Q: What does PET-MAD-S 1.6 (machine-learned potential) give for ordered PdSe0.5Te0.5 (P-6m2) (remark: without LO-TO splitting)?
A: The highest optical phonon frequency at Γ is 165 1/cm.